Computed values

With transition-state theory on optB88-vdW//r²SCAN+rVV10, we obtain for the reaction MoCl5 → MoCl4* + Cl* at a full inhibitor layer of aniline (bound by aniline + OH* → C6H6N* + H2O; 3.9 per nm²) on amorphous Ta2O5 surface with an OH density of 4.7 nm⁻² (1.27 nm² cell, gas at 10 Pa) (remark: not checked against measurements; from a constrained structure, not a true saddle; its electronic state is in doubt; one patch of a glass that a learned potential made; other bonds change too; the adsorbed precursor is ionized, so this holds only at about one per cell; the constraint may raise the top; the product can fall back, so it assumes a further step that takes 1 s; the slab has a lower form; with estimated vibrations) a log10 of the net turnover frequency in s⁻¹ at 250 °C, neglecting competing reactions of -17.2, a log10 of the net turnover frequency in s⁻¹ at 400 °C, neglecting competing reactions of -16.3 and a log10 of the net turnover frequency in s⁻¹ at 550 °C, neglecting competing reactions of -15.7.

Calculations on PH3 on amorphous SiO2 with 4.1 Si-CH3 groups/nm² (coverage 0.69 per nm², intact) with HSE06-D3//r²SCAN+rVV10 (remark: not checked against measurements; one small patch, and a learned potential made the glass) yield an E_ads (negative for stable adsorption) of -0.40 eV.

With RPBE//r²SCAN+rVV10, we obtain for a neutral Bi atom on Si's site in clean Si(001)-(2×1) (2.36 nm² cell) (remark: r2SCAN+rVV10 missed its lab check) a surface-layer segregation energy, referenced to the ninth layer, negative if favourable of -2.20 eV, an E_seg(9→2), negative = favourable of -0.66 eV, a ΔE_seg (L9 → L3, trough site between dimer rows), <0 favourable of -0.49 eV, a third-layer segregation energy under a dimer row, referenced to the ninth layer, negative if favourable of -0.20 eV, a ΔE_seg (L9 → L4, trough site between dimer rows), <0 favourable of -0.42 eV and an energy of the atom in the fourth layer under a dimer row relative to the ninth layer of -0.24 eV.

Calculations on LiRhIn2 (Fm-3m, #225) (r2SCAN structure) with r²SCAN + spin-orbit coupling yield a ballistic conductance per unit area across the (001) plane of 0.793 ×10¹⁵ S/m², a ballistic conductance per unit area across the (110) plane of 0.764 ×10¹⁵ S/m² and a ballistic conductance per unit area across the (111) plane of 0.796 ×10¹⁵ S/m².

Calculations on an In atom (bonded to 6 O at 2.04 to 2.36 Å) in amorphous In-Ga oxide (In:Ga = 3:1) (defect-free, quenched sample 1) with r2SCAN meta-GGA (remark: such values missed their lab check, which had only other elements; a learned potential made the glass) yield a C_Q (e²qQ/h) of ¹¹⁵In of -319 MHz and a ηQ of 0.79.

Calculations on an O atom (bonded to 1 Ga and 3 Zn at 1.89 to 2.09 Å) in amorphous phase of In-Ga-Zn-O with 4:2:3 cation stoichiometry (defect-free, quenched sample 3) with r2SCAN meta-GGA (remark: such values missed their lab check; a learned potential made the glass) yield a ¹⁷O QCC (C_Q) of -3.27 MHz and a ηQ of 0.36.

With r2SCAN meta-GGA, we obtain for La-doped m-ZrO2 (P21/c), 12.5 cat% La, with 3.12% compensating O vacancies (stress-free, one quasi-random Zr28La4O62 cell) (remark: not checked against measurements) a mean optical dielectric constant of 4.75.

Calculations on an In atom (bonded to 4 O; to 5 O without the defect; 2.69 Å from the defect) at an O vacancy (charge +2; the missing O was bonded to 3 In and 1 Zn; nearest metals In at 2.3 Å, Zn at 2.5 Å, In at 2.7 Å, In at 3.2 Å and In at 3.3 Å) in amorphous ternary oxide containing indium and zinc in a mole ratio of 1 to 2 with LAK on r²SCAN geometries (remark: such values missed their lab check, which had only other elements; a learned potential made the glass) yield a C_Q (e²qQ/h) of ¹¹⁵In of -261 MHz.